An O atom (bonded to 4 Zn at 1.96 to 2.09 Å) in amorphous InGaZnO_x (In/Ga/Zn molar ratio 1/1/2) (defect-free quenched configuration #3) was studied in LAK on r2SCAN geometries (remark: such values missed their lab check; a learned potential made the glass), where its nuclear quadrupole coupling constant C_Q of ¹⁷O equals 4.34 MHz. The reaction Si-C + H2 → Si-H + H-C of one molecule with one Si-C bond in hydrogenated amorphous silicon carbonitride (SiCN:H) with 39% H (modelled as Si36N22C28H54) (at one 1.95 Å bond picked for a low transition state, with the attacked Si bonded to 2 N and 2 C, and the leaving C to 1 H and 3 Si at angles of 85°, 108° and 122° to the bond) was studied in r2SCAN on r2SCAN+rVV10 geometries (remark: barely checked against measurements; the glass is a bond-switching model; probably about 0.2 eV too low, to judge by coupled cluster on molecules), where its transition-state energy relative to the gas-phase molecule and pristine glass equals 1.93 eV and its barrier height from the molecule's lowest-energy configuration adjacent to the bond equals 1.97 eV.